First-principles data

formula; symmetry; case; functional; remark; result
orthorhombic La3MgN; Pmmm, no. 47; under biaxial strain of -3% in the (010) plane; v2-sregTM; -; density of states N(E) averaged over approximately EF ± 0.2 eV 1.022 states/eV per atom
NpFe2Si2; I4/mmm; +3% biaxial strain in the (001) plane; PBEsol+SOC; doubtful; "density of states N(E) averaged over approximately EF ± 0.2 eV 1.696 states/eV per atom; largest local spin magnetic moment μ_spin 0.013 μ_B"
orthorhombic NbW3; Cmcm, no. 63; in the Ta3Nb lattice; MS-B86bl; doubtful; density of states N(E) averaged over approximately EF ± 0.2 eV 0.369 states/eV per atom
cubic InNiTi6; Pm-3, no. 200; at a pressure of 1.5 GPa; AM05; -; density of states N(E) averaged over approximately EF ± 0.2 eV 1.220 states/eV per atom